Calculated properties

r2SCAN-L predicts that hexagonal Re$_2$GaC [P6$_3$/mmc] (remark: doubtful: it includes the strain energy of another functional's geometry) has a heat of formation of 0.33 eV/atom.

HSE gives orthorhombic Sr$_5$SSe$_4$ [Immm] a heat of formation of -2.27 eV/atom.

rMS-RPBEl gives cubic YFeNi$_4$ [F-43m] a heat of formation of -0.17 eV/atom.

r2SCAN+rVV10 predicts that Ca3HgO [Pm-3m] has a heat of formation of -1.55 eV/atom.

HSE gives orthorhombic In$_6$NSb$_5$ [Pmmm] (remark: doubtful: it includes the strain energy of another functional's geometry) a heat of formation of 0.35 eV/atom.

BLYP predicts that tetragonal Nb$_2$Mn$_3$Al [P4/mmm] (remark: doubtful: it includes the strain energy of another functional's geometry) has a heat of formation of -0.14 eV/atom.

r2SCAN+rVV10 gives hexagonal Hf$_3$Ti$_3$Ge$_2$Si [P-62m] (remark: doubtful: it includes the strain energy of another functional's geometry) a heat of formation of -0.80 eV/atom.

OFR2 gives TaPtCu2 [Pmmn] (remark: doubtful: it includes the strain energy of another functional's geometry) a heat of formation of -0.28 eV/atom.

rev-vdW-DF2 gives Ca2TeCl2 [P-3m1] a heat of formation of -2.22 eV/atom.

DFT-LDA predicts that tetragonal MnFe$_2$Ga [P4/mmm] has a heat of formation of -0.06 eV/atom.

PET-OMAD-S (machine-learned potential) gives rhombohedral Pt$_2$Cu$_3$Al$_2$ [R3m] a heat of formation of -0.23 eV/atom.

HSE predicts that orthorhombic IrSbTe [Pmn2$_1$] (remark: doubtful: it includes the strain energy of another functional's geometry) has a heat of formation of -0.62 eV/atom.

GGA-PBEsol predicts that tetragonal Co$_2$SSe [I-42d] has a heat of formation of -0.26 eV/atom.

GGA-PBEsol gives TaRh [P21/m] a heat of formation of -0.47 eV/atom.

DFT-LDA gives orthorhombic TiTaMo$_4$ [Cmmm] (remark: doubtful: it includes the strain energy of another functional's geometry) a heat of formation of -0.17 eV/atom.

GGA-PBEsol gives tetragonal TaCu$_8$ [I4/mmm] a heat of formation of 0.12 eV/atom.

optB86b-vdW gives rhombohedral Zr$_5$Si$_2$C$_3$ [R-3m] (remark: doubtful: it includes the strain energy of another functional's geometry) a heat of formation of -0.89 eV/atom.

WC gives monoclinic Cd$_2$SnZn$_2$Te$_5$ [Cc] (remark: doubtful: it includes the strain energy of another functional's geometry) a heat of formation of -0.21 eV/atom.

PET-OMat-S (machine-learned potential) gives tetragonal Co$_5$CuAl$_4$ [P4/mmm] a heat of formation of -0.42 eV/atom.

PET-OMat-S (machine-learned potential) gives tetragonal SmGd$_2$AlN [P4/mmm] a heat of formation of -0.87 eV/atom.

DFT-LDA predicts that cubic PbO$_2$ [Fm-3m] (remark: doubtful: it includes the strain energy of another functional's geometry) has a heat of formation of -1.08 eV/atom. Experimentally, PbO2 (tetragonal, P42/mnm) has a formation enthalpy of -277.4 kJ/mol (298 K).

RPA@r2SCAN predicts that Ti2SiGe3 [C2] has a heat of formation of -0.39 eV/atom.

DFT-LDA predicts that La2CuAu3Pb4 [P-4m2] (remark: doubtful: it includes the strain energy of another functional's geometry) has a heat of formation of -0.34 eV/atom.

optPBE-vdW gives monoclinic MoFe$_3$B$_4$ [Cc] (remark: doubtful: it includes the strain energy of another functional's geometry) a heat of formation of -0.28 eV/atom.